First-principles data

1. Fe₈Pt₂NiPd (No. 12): PET-OMat-S (machine-learned potential) Hill-averaged shear modulus G_H 27.99 GPa, Hill-averaged Young's modulus 79.21 GPa, maximum zone-centre vibrational frequency of the computational cell 269.8 cm-1, mixing enthalpy with respect to Cmmm Fe₄PtNi and Cmmm Fe₄PtPd 10.47 meV atom⁻¹, Poisson's ratio (Voigt–Reuss–Hill average) 0.415, polycrystalline longitudinal sound velocity 4.229 km s⁻¹
2. IrRhZnGa (F-43m): PET-OMat-S (machine-learned potential) Hill-averaged shear modulus G_H 86.44 GPa, Hill-averaged Young's modulus 226.1 GPa, elastic constant C11 297.1 GPa, elastic constant C12 145.6 GPa, elastic constant C44 94.41 GPa, Poisson's ratio (Voigt–Reuss–Hill average) 0.308
3. CsK₂OCl (No. 127): GGA-PBEsol Hill-averaged shear modulus G_H 11.22 GPa, Hill-averaged Young's modulus 28.24 GPa, elastic constant C11 35.20 GPa, elastic constant C12 12.35 GPa, elastic constant C13 8.84 GPa, elastic constant C33 45.43 GPa
4. CaPb₄TeSe₄ (No. 87): PET-OMat-S (machine-learned potential) Hill-averaged shear modulus G_H 22.56 GPa, Hill-averaged Young's modulus 57.78 GPa, elastic constant C11 93.46 GPa, elastic constant C12 24.85 GPa, elastic constant C13 13.46 GPa, elastic constant C33 104.8 GPa
5. ZnGa₂S₂Te₂ (No. 1): r²SCAN Hill-averaged shear modulus G_H 25.84 GPa, Hill-averaged Young's modulus 64.50 GPa, Poisson's ratio (Voigt–Reuss–Hill average) 0.248, polycrystalline longitudinal sound velocity 3.992 km s⁻¹, polycrystalline transverse sound velocity 2.312 km s⁻¹, θ_D^el 258.8 K
6. ZrAuIn (No. 186): PET-OMAD-S (machine-learned potential) Hill-averaged shear modulus G_H 43.00 GPa, Hill-averaged Young's modulus 113.1 GPa, elastic constant C11 206.6 GPa, elastic constant C12 103.0 GPa, elastic constant C13 82.90 GPa, elastic constant C33 88.36 GPa
7. Ca₄CdHg₃Ge₄ (No. 121): PET-OMat-S (machine-learned potential) Hill-averaged shear modulus G_H 22.81 GPa, Hill-averaged Young's modulus 58.86 GPa, maximum zone-centre vibrational frequency of the computational cell 169.8 cm-1, mixing enthalpy with respect to P4/nmm CaHgGe and P4/nmm CaCdGe -1.054 meV atom⁻¹, Poisson's ratio (Voigt–Reuss–Hill average) 0.290, polycrystalline longitudinal sound velocity 3.432 km s⁻¹
8. Na2LaSbTeS3 (Pm): PET-OMAD-S (machine-learned potential) Hill-averaged shear modulus G_H 13.87 GPa, Hill-averaged Young's modulus 35.67 GPa, maximum zone-centre vibrational frequency of the computational cell 232.5 cm-1, Poisson's ratio (Voigt–Reuss–Hill average) 0.286, polycrystalline longitudinal sound velocity 3.286 km s⁻¹, polycrystalline transverse sound velocity 1.798 km s⁻¹
9. Sr4Pd3Au5Sn2Ge6 (Fmm2): PET-OMAD-S (machine-learned potential) Hill-averaged shear modulus G_H 23.52 GPa, Hill-averaged Young's modulus 64.30 GPa, maximum zone-centre vibrational frequency of the computational cell 209.3 cm-1, mixing enthalpy with respect to P4̄m2 Sr₂Pd₄SnGe₃ and P4̄m2 Sr₂Au₄SnGe₃ 3.270 meV atom⁻¹, Poisson's ratio (Voigt–Reuss–Hill average) 0.367, polycrystalline longitudinal sound velocity 3.498 km s⁻¹
10. Cd₂ZnHg₃S₅Te (No. 1): Stillinger-Weber (force field) Hill-averaged shear modulus G_H 28.50 GPa, Hill-averaged Young's modulus 74.48 GPa, maximum zone-centre vibrational frequency of the computational cell 418.3 cm-1, mixing enthalpy with respect to P3 Cd₂Zn₄S₅Te and P3 Cd₂Hg₄S₅Te 1.618 meV atom⁻¹, Poisson's ratio (Voigt–Reuss–Hill average) 0.307, polycrystalline longitudinal sound velocity 3.991 km s⁻¹
11. CdZn₃S₃Te (No. 8): PET-MAD-S 1.6+D3(BJ) (machine-learned potential) Hill-averaged shear modulus G_H 23.19 GPa, Hill-averaged Young's modulus 61.79 GPa, Poisson's ratio (Voigt–Reuss–Hill average) 0.332, polycrystalline longitudinal sound velocity 4.354 km s⁻¹, polycrystalline transverse sound velocity 2.182 km s⁻¹, θ_D^el 257.4 K
12. Cr12Fe2Ru (I4/m): PET-OMat-S (machine-learned potential) Hill-averaged shear modulus G_H 106.0 GPa, Hill-averaged Young's modulus 269.9 GPa, elastic constant C11 343.9 GPa, elastic constant C12 134.0 GPa, elastic constant C13 123.1 GPa, elastic constant C33 340.7 GPa
13. TaPt14Cu (P4/mmm): PET-OMat-S (machine-learned potential) Hill-averaged shear modulus G_H 69.37 GPa, Hill-averaged Young's modulus 189.8 GPa, elastic constant C11 346.4 GPa, elastic constant C12 160.3 GPa, elastic constant C13 209.0 GPa, elastic constant C33 304.6 GPa
14. Zr2TiNbN4 (P4mm): MACE-MPA-0 (machine-learned potential) Hill-averaged shear modulus G_H 108.1 GPa, Hill-averaged Young's modulus 285.3 GPa, elastic constant C11 424.9 GPa, elastic constant C12 243.9 GPa, elastic constant C13 149.8 GPa, elastic constant C33 445.5 GPa
15. Rb2LiDyBr6 (P4/mmm): PET-OMat-S (machine-learned potential) Hill-averaged shear modulus G_H 7.88 GPa, Hill-averaged Young's modulus 20.30 GPa, elastic constant C11 24.39 GPa, elastic constant C12 8.54 GPa, elastic constant C13 9.93 GPa, elastic constant C33 42.98 GPa
16. CdHgV₂O₆ (No. 1): rev-vdW-DF2 Hill-averaged shear modulus G_H 14.53 GPa, Hill-averaged Young's modulus 39.75 GPa, maximum zone-centre vibrational frequency of the computational cell 967.7 cm-1, Poisson's ratio (Voigt–Reuss–Hill average) 0.368, polycrystalline longitudinal sound velocity 3.539 km s⁻¹, polycrystalline transverse sound velocity 1.618 km s⁻¹
17. CaPd₄In₂ (No. 136): PET-OMAD-S (machine-learned potential) Hill-averaged shear modulus G_H 21.37 GPa, Hill-averaged Young's modulus 60.17 GPa, elastic constant C11 111.5 GPa, elastic constant C12 104.3 GPa, elastic constant C13 96.68 GPa, elastic constant C33 178.9 GPa
18. Ni₂Cu₃Al₄In (No. 8): MACE-MPA-0 (machine-learned potential) Hill-averaged shear modulus G_H 52.84 GPa, Hill-averaged Young's modulus 137.9 GPa, maximum zone-centre vibrational frequency of the computational cell 332.5 cm-1, mixing enthalpy with respect to Cm Ni₂Cu₃Al₅ and Cm Ni₂Cu₃In₅ 54.24 meV atom⁻¹, Poisson's ratio (Voigt–Reuss–Hill average) 0.305, polycrystalline longitudinal sound velocity 5.532 km s⁻¹
19. Sr4Pd8InGa3 (Fmm2): PET-OMat-S (machine-learned potential) Hill-averaged shear modulus G_H 21.02 GPa, Hill-averaged Young's modulus 55.20 GPa, maximum zone-centre vibrational frequency of the computational cell 214.8 cm-1, mixing enthalpy with respect to Pmmn SrPd₂In and Pmmn SrPd₂Ga 2.924 meV atom⁻¹, Poisson's ratio (Voigt–Reuss–Hill average) 0.313, polycrystalline longitudinal sound velocity 3.359 km s⁻¹
20. AgCd₂TlS₄ (No. 121): MACE-MPA-0 (machine-learned potential) Hill-averaged shear modulus G_H 11.71 GPa, Hill-averaged Young's modulus 32.37 GPa, elastic constant C11 53.85 GPa, elastic constant C12 42.65 GPa, elastic constant C13 42.00 GPa, elastic constant C33 49.96 GPa
21. Ba₃TiAl₂O₉ (No. 164): MACE-MPA-0 (machine-learned potential) Hill-averaged shear modulus G_H 77.95 GPa, Hill-averaged Young's modulus 199.3 GPa, elastic constant C11 259.8 GPa, elastic constant C12 99.23 GPa, elastic constant C13 90.16 GPa, elastic constant C33 272.8 GPa
22. Cs3BAs2 (C2/c): GGA-PBEsol Hill-averaged shear modulus G_H 6.45 GPa, Hill-averaged Young's modulus 16.94 GPa, Poisson's ratio (Voigt–Reuss–Hill average) 0.313, polycrystalline longitudinal sound velocity 2.403 km s⁻¹, polycrystalline transverse sound velocity 1.253 km s⁻¹, θ_D^el 124.5 K
23. Hf₄Zr₄MoW₃Ir₄ (No. 215): PET-MAD-S 1.6 (machine-learned potential) Hill-averaged shear modulus G_H 63.02 GPa, Hill-averaged Young's modulus 167.2 GPa, maximum zone-centre vibrational frequency of the computational cell 222.6 cm-1, mixing enthalpy with respect to F4̄3m HfZrMoIr and F4̄3m HfZrWIr 0.201 meV atom⁻¹, Poisson's ratio (Voigt–Reuss–Hill average) 0.327, polycrystalline longitudinal sound velocity 4.110 km s⁻¹
24. Pt₂NiCu₅ (No. 115): PET-OMat-S (machine-learned potential) Hill-averaged shear modulus G_H 63.26 GPa, Hill-averaged Young's modulus 169.6 GPa, elastic constant C11 223.1 GPa, elastic constant C12 155.4 GPa, elastic constant C13 153.0 GPa, elastic constant C33 226.0 GPa